Calculated properties

Task: estimate the transition-state theory on r2SCAN+rVV10 result for the reaction Si-O + CH3OH → Si-OCH3 + H-O of one molecule with one Si-O bond in CH2-bridged OSG (SiCOH) with CH2 at 25% of the bridging sites (modeled as Si32C16O48H32) (at one 1.62 Å bond picked as typical, with the attacked Si bonded to 4 O, and the leaving O to 2 Si at an angle of 128° to the bond) (remark: not checked against measurements; the glass is a bond-switching model; rough, as the saddle's unstable mode wasn't resolved; no tunnelling or back reaction).
Answer: log10(A/s⁻¹) at 25 °C (ZPE term included in A) 11.1, log10(k/s⁻¹) at 400 °C, with the molecule already next to the bond -6.0, common logarithm of the rate per bond in s⁻¹ at sorption equilibrium with 1 bar of gas at 400 °C -9.9, log10(A/s⁻¹) at 400 °C (ZPE term included in A) 11.0, log10(k/s⁻¹) at 900 °C, with the molecule already next to the bond 1.2 and common logarithm of the rate per bond in s⁻¹ at sorption equilibrium with 1 bar of gas at 900 °C -4.1

Task: estimate the G0W0@ωB97X-D3(BJ)//ωB97X-D3(BJ) result for gaseous Zr(SH) (name: (sulfanyl)zirconium) (remark: not checked against measurements; a ground state's spin is unsure).
Answer: vertical ionization energy from occupied level 1 (counted from the HOMO, degenerate levels as one) 6.6 eV, vertical ionization energy from occupied level 2 (counted from the HOMO, degenerate levels as one) 6.8 eV, vertical ionization energy from occupied level 3 (counted from the HOMO, degenerate levels as one) 6.8 eV, vertical ionization energy from occupied level 4 (counted from the HOMO, degenerate levels as one) 9.3 eV, vertical ionization energy from occupied level 5 (counted from the HOMO, degenerate levels as one) 10.0 eV and vertical ionization energy from occupied level 6 (counted from the HOMO, degenerate levels as one) 13.2 eV

Task: estimate the optB88-vdW on rev-vdW-DF2 geometries result for an ordered monolayer of the amine C12H27N (R-NH2 → RNH2*, R = dodecyl) on bare Pt(111) surface (3.75 molecules per nm², 1 per cell) (remark: not checked against measurements).
Answer: reaction energy per molecule relative to the uncoated surface and gas-phase molecules (negative = favorable) -2.44 eV

Q: What does HSE06 on r2SCAN geometries give for a Ga atom (bonded to 4 O; 3.75 Å from the defect) at an O vacancy with one H 2.2 Å away (charge -1; as H on metal; the missing O was bonded to 2 Ga and 1 Zn; the metals nearest to the vacant site are Ga at 1.2 Å, Zn at 1.9 Å, Ga at 2.4 Å, Ga at 2.7 Å and Zn at 3.1 Å) in amorphous oxide of Ga and Zn in the atomic ratio 2:1 (remark: such values missed their lab check; a learned potential made the glass; metals trap two of the electrons)?
A: The ⁷¹Ga NMR quadrupolar coupling parameter C_Q is 10.9 MHz.

Task: estimate the LAK ΔSCF on r2SCAN geometries result for a random atom in amorphous oxide of In and Ga in the atomic ratio 1:2 (defect-free) (remark: not checked against measurements; a learned potential made the glass).
Answer: site-averaged In 3d CLS (16 sites, site BE minus mean In BE in the defect-free film) 0.04 eV, In 3d core-level binding energy shift relative to the In average in the defect-free film (minimum over 16 sites) -0.41 eV, E_b(In 3d, highest of 16 sites) − E_b(In 3d, defect-free film mean) 0.51 eV, In 3d XPS BE shift variability between sites (1 SD, n = 16) 0.27 eV, site-averaged In 3d CLS in 5-fold oxygen coordination (6 sites, site BE minus mean In BE in the defect-free film) 0.15 eV and site-averaged In 3d CLS in 6-fold oxygen coordination (9 sites, site BE minus mean In BE in the defect-free film) -0.01 eV

Task: estimate the r2SCAN molecular dynamics result for the recoil ejection of AlCl from the surface of initially bare Al(100), then modified (added Cl: 3.1 per nm²) (kick along the outward normal to the group fragment of 1 Al and 1 Cl as a whole with ligands that it shared with its neighbours, which has 6 Al-Al and 1 Cl-Al bonds to the surface and whose Al lies 3.98 Å below the highest atom, 1.27 nm² cell at 0 K, one trajectory after a recoil of 4.351 eV).
Answer: rise of the fragment of 1 Al and 1 Cl (at 159.24 fs) 3.53 Å, rise of the fragment of 1 Al and 1 Cl (at 202.1 fs) 4.01 Å, rise of the fragment of 1 Al and 1 Cl (at 252.74 fs) 4.51 Å, rise of the fragment of 1 Al and 1 Cl (at 307.28 fs) 5.03 Å and rise of the fragment of 1 Al and 1 Cl (at 357.93 fs) 5.51 Å

Q: What does r2SCAN meta-GGA give for a Ga atom (bonded to 4 O; 3.34 Å from the defect) at an O vacancy holding one H (charge -1; as H on metal; the missing O was bonded to 1 In, 1 Ga and 1 Zn; nearest metals Zn at 1.7 Å, Ga at 1.7 Å, In at 2.3 Å, In at 2.8 Å and Zn at 3.2 Å) in amorphous In-Ga-Zn oxide (In:Ga:Zn = 2:1:3) (remark: such values missed their lab check; a learned potential made the glass; it may ionize in a larger cell; metals trap two of the electrons, and in HSE06 such forms are almost never as stable as charge +1)?
A: The ⁷¹Ga NMR quadrupolar coupling parameter C_Q is 18.3 MHz and the EFG asymmetry parameter η is 0.86.

Q: What does harmonic transition-state theory on optB88-vdW//rev-vdW-DF2 give for the reaction Si2H6* + F* → SiH3SiH2* + HF* on Mo(321) precovered with 10.8 F per nm² (1.11 nm² cell) (remark: the same calculation in rev-vdW-DF2 missed its lab check on clean surfaces' barriers; an adsorbed state may be short-lived; the barrier may be far too high, as the path may not begin at the reactant's lowest pose)?
A: The log10 of the site-normalized backward rate constant in s⁻¹ at unit coverages, 300 °C is 1.1.

Task: estimate the LAK with a full core hole on r2SCAN geometries result for an O atom (neighbours Zn at 1.83 Å (which has 3 O), Ga at 1.85 Å (4 O), Ga at 2.15 Å (5 O)) in amorphous InGaZnO4 of low density (4.75 g/cm³) (defect-free, quenched sample 8, 1 eV broadening, energy scale calibrated to ZnO's measured peak) (remark: such values missed their lab check; a learned potential made the glass).
Answer: O K-edge absorption onset at a cross section of 0.25 Mb 530.74 eV, O K-edge XAS centroid (528–548 eV) 538.43 eV, photon energy of the 1st of 4 absorption maxima at the oxygen K edge 533.2 eV, energy of the 2nd of 4 maxima in the oxygen K-edge X-ray absorption spectrum 537.3 eV, photon energy at the 3rd of 4 O K-edge absorption maxima 539.2 eV and location of the 4th of 4 maxima in the O K-edge absorption cross-section 543.9 eV

Q: What does ωB97M-V//ωB97X-D3(BJ) give for gaseous NiH(dmamp) (name: (1-dimethylamino-2-methyl-2-propoxo)hydridonickel) (remark: not checked against measurements)?
A: The adiabatic ionization potential is 7.93 eV, the vertical electron affinity is 0.48 eV, the AEA is 0.88 eV and the anion VDE is 1.07 eV.

Q: What does r2SCAN ΔSCF on r2SCAN+rVV10 geometries give for a W atom (in F5W; bonded to 5 F, and to 2 O of the surface) of reacted WF6 (split into F5W (on Al and O) and F (on Al)) on bare amorphous Al2O3 (coverage 0.90 per nm²) (remark: not checked against measurements; one small patch, and a learned potential made the glass; other products may be lower; less sure, as electrons probably drifted into a level that the hole pulls down; less sure for a transition metal in a compound)?
A: The W 4f7/2 BE shift from W with 6 bonded F neighbors in WF6 vapor is -2.60 eV and the W 4f7/2 final-state shift (screening part only) vs. W bonded to 6 F in WF6(g) is -2.26 eV.

Q: What does DFT (PBEsol) give for a 3-atom Co nanocluster on the (101) face of α-cristobalite SiO2 carrying 2.4 Me3SiO groups/nm² and 2.4 OH groups/nm² (lowest form found, unreacted with the surface) (remark: the same calculation in r2SCAN+rVV10 missed its lab check; may include a change of the surface itself; an atom lies within the surface; rests on an intact structure that is metastable against reacting with the surface)?
A: The average adatom–adatom binding energy per atom of the cluster, isolated-adatom reference (positive = attractive) is 2.14 eV, the dissociation energy for loss of one atom as an isolated adatom is 3.45 eV, the ΔE per atom relative to bulk metal is 2.99 eV and the average binding energy per atom of the supported cluster, free-atom reference (positive = bound) is 2.83 eV.

Task: estimate the RPBE//rev-vdW-DF2 result for the reaction RhCl(CO)2* → Rh(CO)2* + Cl* on Si-terminated MnP-type RhSi(011) (axes b < a < c) precovered with 7.6 Cl per nm² (1.58 nm² cell) (remark: the layer rearranges into a higher form than its reference, and a lower one may exist; the top lies below the separated reactants or products).
Answer: ΔΔE_TS (covered − clean, each vs. gas phase) 2.58 eV

Task: estimate the r2SCAN meta-GGA result for a zirconium–beryllium defect pair (Zr_Ga–Be_Ga) in monoclinic Ga2O3 (charge 0, on the Ga site with 4 O at 1.84 to 1.87 Å and the Ga site with 6 O at 1.94 to 2.08 Å, atom: Be with 4 O at 1.62 to 1.74 Å, part of the defect).
Answer: ground-state Bader charge of Be 1.75 e

Q: What does r2SCAN with semicore states give for an O atom (bonded to 3 Ga at 1.81 to 2.00 Å) in amorphous oxide of Ga and Zn in the atomic ratio 5:1 (defect-free, quenched sample 8) (remark: such values missed their lab check; a learned potential made the glass)?
A: The ¹⁷O quadrupole coupling C_Q (eQV_zz/h) is 5.07 MHz.

Task: estimate the BEEF-vdW on rev-vdW-DF2 geometries result for an ordered monolayer of the phosphonic acid C11H25O4P (R-PO(OH)2 → RPO3H* + ½ H2, R = 11-hydroxyundecyl) on bare TiN(100) (3.2 molecules per nm², 2 per cell) (remark: not checked against measurements).
Answer: reaction energy per molecule relative to the uncoated surface and gas-phase molecules (negative = favorable) -3.34 eV and work function of the bare surface 3.14 eV